1. non-crystalline SiO2 of normal mass density from a bond-switching simulation, one Ar atom, at one cell's limiting aperture, a ring window of 8 Si and 8 O atoms, centered 2.03 Å from the closest atom of the undeformed glass, nearest contact Ar–O 2.62 Å: rev-vdW-DF2 on r2SCAN+rVV10 geometries (remark: the same calculation in r2SCAN+rVV10 missed its lab check on average over such films; the glass is a bond-switching model) barrier to permeation (highest point of the easiest path through the glass, relative to the free gas) 1.28 eV, barrier to diffusion (highest point of the easiest path through the glass, relative to the lowest site) 1.50 eV